First-principles data

## Mo3IrPt2 (P2/m), (001) surface, 13.3 Å film
PBEsol+DMFT results
largest local d moment surviving at long times in the paramagnet: 0.170 μB
max. instantaneous d moment: 1.833 μB
quasiparticle mass enhancement: 1.100

## In2AlGa3P4As2 (No. 5)
PBEsol results
E_f: -0.3 eV per atom

## Ti3AuH3 (No. 223), tungsten-for-titanium substitution (WTi), 1 out of 12
PBEsol results
electronic density of states near the Fermi level (within about 0.4 eV): 0.583 states/eV per atom

## MgTiCu4 (P4/mmm), neutral Cu vacancy (14-fold site), 24-atom cell
PBEsol results
electronic density of states near the Fermi level (within about 0.4 eV): 0.599 states/eV per atom
spin polarization near E_F: 6.55 %
maximum site-projected spin moment: 0.315 μB

## Hg6Zn5CdSe4Te8 (No. 42)
HSE06 results
remark: doubtful: it includes the strain energy of another functional's geometry
ΔE_mix vs. Pmm2 Hg3Zn3Se2Te4 and Pmm2 Hg3Cd3Se2Te4: 2.645 meV/atom

## VGe (001) surface (No. 198), 9.6 Å thick film
rMS-RPBEl results
theoretical energy band gap: 0.0 eV

## La2AgAu3Sn4 (No. 115), neutral gold vacancy (VAu) (4-fold site), calculated in a cell of 30 atoms
HSE06 results
electronic density of states near the Fermi level (within about 0.4 eV): 0.337 states/eV per atom

## zinc-blende MgS
PBEsol results
theoretical energy band gap: 3.3 eV

## Li2PtO3 (No. 12), cadmium-for-lithium substitution (CdLi) (site 1 of 3), 1 out of 12
r2SCAN results
a-axis length: 5.247 Å
b lattice parameter: 9.153 Å
lattice parameter c: 5.198 Å
average distance from the dopant site to its 6 nearest neighbors: 2.252 Å
atomic volume change ΔΩ/Ω_0: 5.171 %

## Ga2AlPAs2 (No. 156), neutral arsenic vacancy (VAs) (site 3 of 4), calculated in a cell of 48 atoms
mTASK results
maximum site-projected spin moment: 0.098 μB

## HfRuRhIn (No. 216), neutral rhodium-on-hafnium antisite (RhHf), calculated in a cell of 32 atoms
HSE06 results
remark: doubtful: the average over energy may be far from the value at the Fermi level itself, and can even change the other way
electronic density of states near the Fermi level (within about 0.4 eV): 0.215 states/eV per atom

## RuIr3 (No. 123), gold-for-iridium substitution (AuIr) (next to 8 Ir and 4 Ru), 1 out of 24
r2SCAN results
a-axis length: 2.711 Å
lattice parameter c: 7.682 Å
average distance from the dopant site to its 12 nearest neighbors: 2.757 Å
atomic volume change ΔΩ/Ω_0: 0.653 %